Computed values

| Crystal | Case | Functional | DOS within ~0.2 eV of EF [states/eV per atom] |
|---|---|---|---|
| PtSeTe | 2D slab, isotropic in-plane strain of +0.5% | PBE+SOC | 0.338 |